r²SCAN gives orthorhombic Nb1 P2 Ta1 (Imm2) a volume of 15.8 Å³/atom.
r²SCAN predicts that trigonal Ir1 Pt2 Sb6 (P3̄1m) has a volume of 23.6 Å³/atom.
r²SCAN gives orthorhombic Se4 Zr3 (Cmmm) a plasma frequency of 4.35 eV, a rms Fermi velocity of 5.32 ×10⁵ m/s, a resistivity times mean free path of 15.7 ×10⁻¹⁶ Ω m², a lowest plasma frequency of 3.77 eV, a highest plasma frequency of 5.20 eV and a resistivity times mean free path along best axis of 11.7 ×10⁻¹⁶ Ω m².
r²SCAN gives tetragonal Au3 Ga4 Ge1 La2 (P4̄m2) a nearest neighbours (Au–Ga) of 2.50 Å, a nearest neighbours (Ga–Ge) of 2.62 Å and a nearest neighbours (La–Ga) of 3.39 Å.
r²SCAN shifted to the HSE06 gap+SOC gives monoclinic F7 Pa1 Rb2 (C2/c) a refractive index at long wavelengths of 1.55, an electronic permittivity of 2.39, a refractive index at 589 nm of 1.56, a birefringence at long wavelengths of 0.034, a birefringence at 589 nm of 0.036 and a Abbe number of 60.
r²SCAN shifted to the HSE06 gap predicts that La3Zn3Ge2SbO14 (P321) has a refractive index at long wavelengths of 1.87, an electronic permittivity of 3.51, a refractive index at 589 nm of 1.90, a birefringence at long wavelengths of 0.014, a birefringence at 589 nm of 0.014 and a Abbe number of 44.
r²SCAN gives tetragonal In1 N1 Y2 Zr1 (P4/mmm) an absorption of a small sphere in water (400 to 700 nm) of 15 μm²/μm³ and an absorption of a small sphere in water (700 to 1350 nm) of 4.4 μm²/μm³.
r²SCAN gives orthorhombic Au2 Ga3 Zr2 (Cmcm) an absorption of a small sphere in water (400 to 700 nm) of 12 μm²/μm³ and an absorption of a small sphere in water (700 to 1350 nm) of 3.6 μm²/μm³.
r²SCAN+U predicts that monoclinic Mn1 O4 V2 (P2₁/c) has an electron mass (at 15° from a) of 9.0 m_e, an electron mass (along b) of 17 m_e and an electron mass (at 15° from the normal to the ab plane) of 24 m_e.
r²SCAN+rVV10 gives tetragonal In1 K1 Te2 (I4/mcm) a gap slope with pressure of -38.6 meV/GPa, a calculated gap slope with log volume of 0.82 eV, a calculated least direct gap slope with log volume of 0.35 eV and a hydrostatic bulk modulus of 21.4 GPa.
r²SCAN predicts that cubic Al1 Ca1 In1 Sr1 (F4̄3m) has an absorption of a small sphere in water (400 to 700 nm) of 23 μm²/μm³ and an absorption of a small sphere in water (700 to 1350 nm) of 7.1 μm²/μm³.
r²SCAN gives inverse perovskite Sc₃InC a colour CIELAB (L*) of 74, a colour CIELAB (a*) of -1, a colour CIELAB (b*) of -9 and a colour CIELAB (C*) of 9.
r²SCAN+rVV10 predicts that monoclinic C₁₂H₈CdN₈ (C2/c) has a bulk over shear modulus of 2.31, a longitudinal sound speed of 3.57 km/s, a transverse sound speed of 1.87 km/s, a mean sound speed of 2.09 km/s, a Debye temperature of 285 K and a minimum lattice thermal conductivity of 0.85 W/(m K).
r²SCAN gives CuNbO3 (P21/c) a hole mass (along b) of 1.8 m_e, a hole mass (at 19° from [10−1]) of 3.6 m_e and a hole mass (along [101]) of 9.6 m_e.
r²SCAN gives PbCd3(CO3)4 (R32) a distance to the next valence band of 0.33 eV.
r²SCAN predicts that orthorhombic Ir1 Pt3 Sc4 (Pmmm) has a states at the Fermi level per eV per atom of its element (Sc 3d) of 0.41, a states at the Fermi level per eV per atom of its element (Ir 5d) of 0.25 and a states at the Fermi level per eV per atom of its element (Pt 5d) of 0.27.